First-principles data

When monoclinic (P21/c) Hf0.5Zr0.5O2 with Bi on 12.5% of the cation sites and compensating vacancies on 3.12% of the O sites (stress-free, one quasi-random Hf14Zr14Bi4O62 cell) is calculated with r²SCAN+rVV10, the effective coordination number of O is 3.3 and the mean bond length of O is 2.136 Å.